First-principles data

Q: What does PBEsol on HSE06 geometries give for calcium incorporated on the gallium sublattice complexed with manganese incorporated on the gallium sublattice in GaN (charge +1, spin 1, about Cs symmetry, nucleus: Ga with 4 N at 1.92 to 2.03 Å, 3.2 Å from the atom with the most spin, mean of 2 alike)?
A: The C_Q(⁶⁹Ga) is 24.4 MHz and the local spin population from Voronoi analysis is 0.010 electrons.